DFT results

r2SCAN+rVV10 predicts that the band of the Hf-O stretch of OH bonded to Hf and In (mixed with the symmetric In-C stretch of CH3 bonded to In; In-O stretch of OH bonded to Hf and In; one mode per cell) at the reacting site after the step O-H* + InMe3 → O-InMe2* + CH4 on hydroxylated monoclinic HfO2(-111), with 2.3 terminal OH and 2.3 bridging OH per nm² (1.3 nm² cell) (remark: noisy force constants; the product may have lower forms) has a Cartesian IFC between the bonded atoms in the bond direction of 7.8 eV/Å².